First-principles data

crystal	symmetry	case	theory	remark	result
strontium yttrium aluminum telluride (Sr<sub>2</sub>YAlTe<sub>5</sub>)	Cmc2<sub>1</sub>, #36	Sr-site La (La<sub>Sr</sub>), 4a (0, 0.12, 0)	hybrid DFT (HSE06)	further charges may be stable	(+1/0) charge transition level above the VBM 1.73 eV; (+1/0) charge transition level below the CBM 0.03 eV
ordered Hf<sub>0.25</sub>Ti<sub>0.75</sub>O<sub>2</sub>	P-1, #2	Hf vacancy (V<sub>Hf</sub>)	r2SCAN with HSE06 band edges	-	(+2/+1) charge transition level above the VBM 0.88 eV; (+2/+1) charge transition level below the CBM 3.18 eV; (+1/0) charge transition level above the VBM 1.00 eV; (+1/0) charge transition level below the CBM 3.06 eV; (0/-1) charge transition level above the VBM 1.60 eV; (0/-1) charge transition level below the CBM 2.45 eV
α-aluminium oxide	R-3c, #167	Ni at an interstitial site (Ni<sub>i</sub>)	r2SCAN with HSE06 band edges	-	(+4/+3) charge transition level above the VBM 0.49 eV; (+4/+3) charge transition level below the CBM 7.61 eV; (+3/+2) charge transition level above the VBM 0.99 eV; (+3/+2) charge transition level below the CBM 7.10 eV; (+2/+1) charge transition level above the VBM 4.65 eV; (+2/+1) charge transition level below the CBM 3.44 eV
BaSi<sub>7</sub>N<sub>10</sub>	Pc, #7	N-site O (O<sub>N</sub>), 2a (0.22, 0.16, 0.34)	r2SCAN with HSE06 band edges	-	(+1/-1) charge transition level above the VBM 4.26 eV; (+1/-1) charge transition level below the CBM 1.01 eV
low clinoenstatite magnesium metasilicate	-	Si-site Al (Al<sub>Si</sub>), Wyckoff 4e, x = 0.05, y = 0.16, z = 0.82	hybrid DFT (HSE06)	-	(0/-1) charge transition level above the VBM 1.35 eV; (0/-1) charge transition level below the CBM 5.39 eV
orthorhombic carnegieite AlNaSiO<sub>4</sub>	-	O-site F (F<sub>O</sub>), 4a (-0.01, 0.62, 0.71)	r2SCAN with HSE06 band edges	further charges may be stable	(+1/-1) charge transition level above the VBM 5.06 eV; (+1/-1) charge transition level below the CBM 1.46 eV
zinc monoxide	-	O-site N adjacent to Zn-site Mg (N<sub>O</sub>–Mg<sub>Zn</sub>)	DFT (r2SCAN)	the host may rearrange around Mg_Zn–N_O(+3)	(+3/0) charge transition level above the VBM -0.51 eV
tetragonal lanthanum oxide fluoride	-	O-site Cl (Cl<sub>O</sub>)	r2SCAN with HSE06 band edges	-	(+1/0) charge transition level above the VBM 5.26 eV; (+1/0) charge transition level below the CBM 1.10 eV; (0/-1) charge transition level above the VBM 5.53 eV; (0/-1) charge transition level below the CBM 0.84 eV
zinc gallium aluminum selenide (Zn<sub>3</sub>GaAlSe<sub>6</sub>)	R3, #146	Zn vacancy (V<sub>Zn</sub>)	hybrid DFT (HSE06)	-	(+2/0) charge transition level above the VBM 0.10 eV; (+2/0) charge transition level below the CBM 2.48 eV; (0/-1) charge transition level above the VBM 0.96 eV; (0/-1) charge transition level below the CBM 1.62 eV; (-1/-2) charge transition level above the VBM 1.51 eV; (-1/-2) charge transition level below the CBM 1.07 eV
m-zirconium oxide	-	Zr-site La adjacent to Zr-site Ca (La<sub>Zr</sub>–Ca<sub>Zr</sub>)	hybrid DFT (HSE06)	the host may rearrange around Ca_Zr–La_Zr(0); the host may rearrange around Ca_Zr–La_Zr(-1)	(0/-1) charge transition level above the VBM 0.76 eV; (0/-1) charge transition level below the CBM 4.45 eV
BaLa2ZnS5	I4/mcm	Y on Ba's site	r2SCAN with HSE06 band edges	-	(+1/0) charge transition level above the VBM 2.32 eV; (+1/0) charge transition level below the CBM 0.02 eV
GaCdON	Pca2<sub>1</sub>, #29	Ga-site Si (Si<sub>Ga</sub>)	hybrid DFT (HSE06)	-	(+1/0) charge transition level above the VBM 1.63 eV; (+1/0) charge transition level below the CBM 0.02 eV
platinum triiodide	C2/c, #15	I vacancy (V<sub>I</sub>), 8f (0.13, 0.43, 0.14)	r2SCAN+rVV10 with HSE06 band edges	-	(+1/0) charge transition level above the VBM 0.20 eV; (+1/0) charge transition level below the CBM 0.81 eV; (0/-1) charge transition level above the VBM 0.81 eV; (0/-1) charge transition level below the CBM 0.20 eV
ordered ZnSe<sub>0.5</sub>S<sub>0.5</sub>	P3m1, #156	S antisite on the Zn site (S<sub>Zn</sub>), Wyckoff position 1b at (1/3, 2/3, 0.48)	r2SCAN with HSE06 band edges	further charges may be stable	(-1/-2) charge transition level above the VBM 1.89 eV; (-1/-2) charge transition level below the CBM 0.77 eV
c-boron nitride	-	N antisite on the B site (N<sub>B</sub>)	r2SCAN with HSE06 band edges	-	(-1/-2) charge transition level above the VBM 5.53 eV; (-1/-2) charge transition level below the CBM 0.27 eV
In<sub>2</sub>C<sub>3</sub>N<sub>6</sub>	R-3c, #167	native N interstitial (N<sub>i</sub>)	r2SCAN with HSE06 band edges	further charges may be stable	(0/-1) charge transition level above the VBM 2.11 eV; (0/-1) charge transition level below the CBM 1.26 eV; (-1/-3) charge transition level above the VBM 3.12 eV; (-1/-3) charge transition level below the CBM 0.25 eV